SevenNet-0 (machine-learned potential) gives LiMgAsO4 [No. 82] a lowest optical phonon at the zone centre (negative if imaginary) of 184.8 cm⁻¹.
rev-vdW-DF2 gives Na2La2AsCl5 [No. 139] a volume of 31.5 Å³ per atom.
TASK gives C2P2O6Te2 [C2/c] (at 6 GPa) a density of states within about 0.4 eV of the Fermi level of 0.117 states/eV per atom.
PET-OMat-S (machine-learned potential) predicts that intermetallic Co2AgSn4 [No. 166] has a bulk modulus of 81 GPa.
DFT-r2SCAN gives intermetallic W2RuAg [No. 123] a density of states within about 0.2 eV of the Fermi level of 0.549 states/eV per atom, a mean Fermi velocity of 4.961 10⁵ m/s, a shear modulus (Hill average) of 120.4 GPa, a Young's modulus (Hill average) of 315.1 GPa, an elastic constant C11 of 361.2 GPa and an elastic constant C12 of 274.5 GPa.
HSE12+SOC gives intermetallic MgSr [No. 221] (remark: doubtful) a Poisson's ratio (Hill average) of 0.260.
DFT-r2SCAN predicts that lutetium copper oxide (LuCuO3) [No. 57] (strained +0.75% in shear between [010] and [001]) has a calculated band gap of 0.97 eV.
PET-MAD-S 1.6+D3(BJ) (machine-learned potential) gives Cd5Hg2STe6 [No. 8] (+1.2% equibiaxial strain in (001)) a volume of 33.4 Å³ per atom.
rVV10 predicts that intermetallic Sr4PdCuZn2 [No. 187] has a calculated band gap of 0.00 eV.
DFT-HSE06 predicts that Ag6SnSO8 [No. 141] (-1% equibiaxial strain in (110)) has a calculated smallest direct gap of 0.507 eV.
r²SCAN+rVV10 predicts that RuPt4Ni3 [I4/mmm] has a net moment of 0.60 μB per atom.
SevenNet-0 (machine-learned potential) predicts that Ta2WCo5 [Pmmm] (at 8 GPa) has a volume of 12.4 Å³ per atom.
DFT-PBEsol predicts that intermetallic TaMo [No. 221] (in the unit cell of MoW) has a density of states within about 0.2 eV of the Fermi level of 0.522 states/eV per atom and a mean Fermi velocity of 8.963 10⁵ m/s.
DFT-HSE06 predicts that intermetallic ScMnPd6 [No. 123] has a density of states within about 0.2 eV of the Fermi level of 0.500 states/eV per atom, a spin polarisation near the Fermi level of -29.82 % and a largest spin moment on one atom of 4.420 μB.
DFT-r2SCAN predicts that hafnium titanium silicide (Hf2TiSi2) [No. 12] has a density of 8.820 g/cm³, a mean distance to the nearest neighbour of 2.530 Å, a lattice constant a of 10.82 Å, a lattice constant b of 3.757 Å, a lattice constant c of 9.691 Å and a β of the conventional cell of 118.2 °.
DFT-HSE06 predicts that ordered Si0.5Ge1.5N2O [No. 1] (+4.5% biaxial strain in (001), no Poisson relaxation) has a calculated band gap of 4.08 eV.
mBEEF predicts that Al6BSb7 [R3m] (remark: doubtful: it includes the strain energy of another functional's geometry) has an energy of formation of -0.11 eV per atom.
DFT-PBEsol gives chalcopyrite ZnSnAs2 [I-42d] (-1.5% biaxial strain in the (001) plane) an energy relative to the unstrained cell of 3.378 meV/atom and a mean in-plane stress, positive in tension of -1.410 GPa.
DFT-r2SCAN predicts that tantalum vanadium carbide (TaV5C4) [No. 83] has an energy of formation of -0.36 eV per atom.
SevenNet-0 (machine-learned potential) predicts that Y3AgPd2Si2Ge [Amm2] (+3% uniaxial strain along [100], other dimensions held) has an energy relative to the unstrained cell of 8.123 meV/atom and a uniaxial stress, positive in tension of 4.308 GPa.
HSEsol gives hafnium molybdenum phosphide (HfMo6P4) [No. 187] a volume of 14.3 Å³ per atom.
DFT-r2SCAN predicts that InScN2 [P3m1] has a hole mass (harmonic mean over directions) of 0.977 m_e and an energy relative to the P-3m1 order with 50% unlike pairs of 13.55 meV/atom.
DFT-PBEsol gives MnGe4S5 [No. 79] (AFM, alternating (101) planes) a volume of 18.5 Å³ per atom.
rev-vdW-DF2 predicts that hafnium sulfide (HfS5) [No. 63] (in the unit cell of TiS5) (remark: doubtful) has a reflectance at 589 nm of 38.22 % and an extinction coefficient at 589 nm of 1.639.
HISS predicts that ScBiFe2O6 [R3] (spins ferromagnetic) has a calculated band gap of 3.25 eV.
DFT-r2SCAN predicts that lead cadmium tin telluride (PbCdSnTe3) [No. 156] (+1.2% equibiaxial strain in (0001)) has a volume of 32.1 Å³ per atom.
DFT-PBEsol gives Nb2MoCo6Al3 [P4/mmm] an energy of formation of -0.36 eV per atom.
DFT-r2SCAN gives ruthenium silicide (Ru3Si) [No. 225] a calculated band gap of 0.00 eV.
DFT-r2SCAN gives intermetallic Co2NiCu [No. 11] (uniaxial [100] strain of -1.5%) a calculated band gap of 0.00 eV.
DFT-PBEsol gives nickel platinum fluoride (NiPtF6) [No. 149] a net moment of 0.25 μB per atom. Experiment gives NiPtF6 (phase not stated) a saturation moment per atom of 0.138 μB (4.2 K).
PET-OMAD-S (machine-learned potential) predicts that Ag2ZnSiSSe3 [No. 8] (+2.4% biaxial strain in (001), no Poisson relaxation) has an energy relative to the unstrained cell of 10.08 meV/atom and a mean in-plane stress, positive in tension of 2.829 GPa.
EAM (force field) gives intermetallic PdCuAu6 [No. 139] a shear modulus (Hill average) of 33.70 GPa, a Young's modulus (Hill average) of 94.70 GPa, an elastic constant C11 of 191.9 GPa, an elastic constant C12 of 152.4 GPa, an elastic constant C13 of 154.6 GPa and an elastic constant C33 of 187.0 GPa.